Calculated properties

* H/Si(110) surface, H-covered everywhere but the reaction site, reaction SiHCl3(g) → SiHCl2* + Cl* (dissociative adsorption) at two bonded surface atoms (bare Si and bare Si), 1.25 nm² cell: transition-state theory on rev-vdW-DF2//r2SCAN+rVV10 (remark: r2SCAN+rVV10 missed its lab check on barriers) log10 of the rate constant of crossing the barrier in s⁻¹ (from the adsorbed state, 800 °C) 10.8, log10 of the rate constant of crossing the barrier in s⁻¹ (from the adsorbed state, 1000 °C) 10.9